Compound  Functional  Remark  Em of the Ir vacancy along [11̄0] [eV]  Em of the Ir vacancy along [112̄] [eV]  Migration energy of the Ir self-interstitial atom (SIA) in the [11̄0] direction [eV]  Migration energy of the Ir self-interstitial atom (SIA) in the [112̄] direction [eV]
Ir self-diffusion along the Σ3 (111)[1-10] symmetric tilt grain boundary in fcc Ir  PBEsol  the same calculation in r2SCAN missed its lab check  2.35  2.35  0.20  0.20